First-principles data

| Formula | Case | Method | Remark | Contact hyperfine coupling to the Zn-67 nucleus [MHz] | Principal value of A(⁶⁷Zn) with the smallest magnitude [MHz] | Principal ⁶⁷Zn hyperfine coupling constant of intermediate magnitude [MHz] | Largest-magnitude principal value of the ⁶⁷Zn hyperfine tensor [MHz] |
|---|---|---|---|---|---|---|---|
| amorphous ternary oxide containing indium and zinc in a mole ratio of 2 to 1 | Zn atom (neighbours O at 1.94, 1.95, 2.02 and 2.05 Å; H at 1.85 Å; nearest metal Zn at 2.75 Å; 1.85 Å from the defect) at interstitial H (charge 0; as H on metal; nearest metals Zn at 1.8 Å, Zn at 1.9 Å, Zn at 2.4 Å, In at 2.6 Å and In at 2.9 Å) | LAK on r2SCAN geometries | a learned potential made the glass; the structure isn't a minimum in HSE06; the isotropic part lacks core polarization; this form is never the stable one in HSE06 | -49.7 | -40.6 | -46.1 | -62.5 |
| amorphous ternary oxide containing indium and zinc in a mole ratio of 1 to 1 | Zn atom (neighbours O at 1.87, 1.90, 2.11 and 2.37 Å; nearest metal In at 3.15 Å; 1.92 Å from the defect) at an O vacancy (charge +1; the missing O was bonded to 1 In and 3 Zn; nearest metals In at 1.8 Å, Zn at 1.9 Å, Zn at 2.2 Å, Zn at 2.6 Å and Zn at 3.3 Å) | LAK on r2SCAN geometries | not checked against measurements; a learned potential made the glass; it may ionize in a larger cell; the isotropic part lacks core polarization; this form is never the stable one in HSE06 | 6.0 | 1.0 | 3.7 | 13.5 |
| amorphous In-Ga-Zn oxide (In:Ga:Zn = 2:1:3) | Zn atom (neighbours O at 1.90, 2.01, 2.01 and 2.07 Å; nearest metal Zn at 2.96 Å; 4.96 Å from the defect) at an O vacancy (charge +1; the missing O was bonded to 2 In and 2 Zn; nearest metals Zn at 2.0 Å, In at 2.1 Å, In at 2.4 Å, Zn at 2.8 Å and In at 3.4 Å) | LAK on r2SCAN geometries | not checked against measurements; a learned potential made the glass; it may ionize in a larger cell; the isotropic part lacks core polarization; this form is never the stable one in HSE06 | 22.4 | 21.6 | 21.7 | 23.8 |
| amorphous ternary oxide containing gallium and zinc in a mole ratio of 1 to 1 | Zn atom (neighbours O at 1.88, 1.99, 2.04 and 2.13 Å; nearest metal Zn at 2.75 Å; 5.11 Å from the defect) at an O vacancy (charge +1; the missing O was bonded to 2 Ga and 1 Zn; nearest metals Zn at 1.9 Å, Ga at 2.1 Å, Ga at 2.3 Å, Ga at 3.2 Å and Zn at 3.2 Å) | HSE06 on r2SCAN geometries | not checked against measurements; a learned potential made the glass; it may ionize in a larger cell; the isotropic part lacks core polarization; this form is never the stable one in HSE06 | 23.3 | 22.5 | 23.0 | 24.4 |